Computed values

compound & space group & theory & direction-averaged hole mass m_h (harmonic mean) [m_e] \\
\hline
Mg2Cd4Se2S3Te & No. 8 & r²SCAN & 0.465 \\